{"formula": "oxygen vacancy with an added hydrogen atom near the interface of orthorhombic Hf0.5Zr0.5O2(100) deposited on amorphous SiO2", "case": "1.9 angstroms inside the SiO2 (amorphous) from interface 1", "xc": "HSE06", "remark": "one site in one model; the passivant doesn't stay bonded at the defect; not checked against measurements", "binding energy (positive if bound) relative to interstitial H 2.8 Å into the amorphous SiO2 (Fermi level at mid-gap of orthorhombic Hf0.5Zr0.5O2) [eV]": 0.99}